rhombohedral GaAlNAs (11$\bar{2}$0) surface (R3m, #160), slab thickness = 7.1 Å
functional: PBE+D3
ionisation energy: 4.97 eV

α-Zn$_3$P$_2$ (P4$_2$/nmc, #137), neutral H interstitial, P-rich limit, 40-atom supercell
functional: r2SCAN meta-GGA
remark: doubtful: it includes the strain energy of another functional's geometry
E$_f$: 1.22 eV

B2 ScCd (Pm-3m)
functional: DFT (PBEsol)
cell volume per atom: 21.2 A^3/atom

Mn3BiO8 (R-3m), F substituting for O (next to 3 Mn), 1 in 16
functional: DFT (PBE)
lattice parameter along the a axis: 5.758 angstrom
unit cell dimension c: 16.88 angstrom
average nearest-neighbor distance at the 3-coordinate dopant site: 2.063 angstrom

rhombohedral Ga$_5$InN$_6$ (R3, #146)
functional: r2SCAN meta-GGA
lattice parameter along the a axis: 5.629 angstrom
unit cell dimension c: 15.83 angstrom

orthorhombic ZrTiNbN$_3$ (Imm2, #44), neutral N vacancy (site 1 of 3), 30-atom simulation cell
functional: r2SCAN meta-GGA
D(E) averaged from about 0.4 eV below to about 0.4 eV above E$_F$: 0.401 states/eV per atom

hexagonal NbWS$_4$ (P$\bar{6}$m2, #187), vanadium dopant on a Nb site, 1 of 4 replaced
functional: PBE+rVV10L
remark: doubtful
total magnetic moment per cell: 1.643 μB

RbO (Immm), (100) surface, 6.2 Å film
functional: HSE06@PBE
computed band-gap energy: 2.26 eV

beta-NaFeO2-type LiGaSe$_2$
functional: revTPSS
computed width of the largest electronic gap close to E$_F$: 2.399 eV
computed HOMO-LUMO gap: 2.399 eV
expt.: band gap = 3.34 eV (single crystal, 298 K)

CsCl-type SrCd, In dopant on a Cd site, 25% In-doped
functional: r2SCAN+rVV10
D(E) averaged from about 0.4 eV below to about 0.4 eV above E$_F$: 0.616 states/eV per atom

monoclinic In$_4$GaSb$_2$As$_3$ (Cm, #8)
functional: PBEsol+D3(BJ)
cell volume per atom: 29.0 A^3/atom

orthorhombic W$_2$CoB$_2$ (1 0 0) surface (Immm, #71), slab thickness = 7.9 Å
functional: DFT (PBEsol)
WF: 4.78 eV

monoclinic ordered Na$_{1.5}$Li$_{0.5}$S$_3$ (Cm, #8)
functional: DFT (PBEsol)
density ρ: 2.222 g/cm3
average nearest-neighbor distance ⟨d$_{NN}$⟩: 2.380 angstrom
lattice parameter along the a axis: 8.435 angstrom
lattice parameter b: 6.789 angstrom
unit cell dimension c: 7.011 angstrom
β (conventional cell): 92.86 degrees

Pb, film with its surfaces parallel to the (0001) planes, thickness ≈ 15 Å, Sn substituted for the outermost Pb
functional: DFT (PBEsol)
D(E) averaged from about 0.2 eV below to about 0.2 eV above E$_F$: 0.642 states/eV per atom

monoclinic VSn$_2$S$_6$ (C2/m, #12), two-dimensional crystal, 1 layer thick
functional: PBE+D3(BJ)
average nearest-neighbor distance ⟨d$_{NN}$⟩: 2.469 angstrom
geometric thickness (center to center of the outermost atoms): 3.033 angstrom
lattice parameter along the a axis: 3.519 angstrom
lattice parameter b: 18.78 angstrom

AgCrS2 (R3m), (11-20) surface, 7.1 Å film
functional: DFT-LDA
largest local magnetic moment (spin contribution): 3.250 μB

PdAgCu2 (P4/mmm), neutral Cu vacancy, 32-atom cell
functional: DFT (PBEsol)
D(E) averaged from about 0.4 eV below to about 0.4 eV above E$_F$: 0.326 states/eV per atom

B1 ZrC (0 0 1) surface, slab thickness = 18.8 Å
functional: DFT (PBEsol)
WF: 4.10 eV
expt.: ZrC (Fm-3m): work function = 3.8 eV

rhombohedral Sn$_2$Ge$_2$SSe$_3$ (R3m, #160)
functional: DFT (PBE)
lattice parameter along the a axis: 4.073 angstrom
unit cell dimension c: 41.89 angstrom

TaWMo (Amm2), (010) surface, 6.8 Å film
functional: r2SCAN meta-GGA
remark: doubtful
D(E) averaged from about 0.2 eV below to about 0.2 eV above E$_F$: 0.909 states/eV per atom

CoNi$_3$Si$_4$, film with its surfaces parallel to the (100) planes, about 8 Å thick, orientation given in the ordered crystal's axes, with aluminum in place of the outermost silicon
functional: DFT (PBE)
WF: 4.48 eV

monoclinic ordered Hf$_{0.5}$Zr$_{0.5}$O$_2$ (0 1 0) surface (P2$_1$/m, #11), slab thickness = 3.6 Å
functional: DFT (PBEsol)
average nearest-neighbor distance ⟨d$_{NN}$⟩: 1.981 angstrom
height difference between the highest and lowest nuclei in the film: 1.921 angstrom
shortest interatomic distance d$_{min}$: 1.973 angstrom

tetragonal CuAlCr$_4$S$_8$ (I$\bar{4}$m2, #119), Br dopant on a S site (next to 3 Cr and 1 Cu), 1 of 16 replaced
functional: DFT (PBE)
remark: doubtful: the moment doesn't fit the electron count, so bands are partly filled on this k-mesh
total magnetic moment per cell: 23.55 μB
largest local magnetic moment (spin contribution): 2.879 μB

Ti2TaAl3 (Pmmm), (110) surface, 6.9 Å film
functional: DFT (PBEsol)
surface energy γ: 1.96 J m-2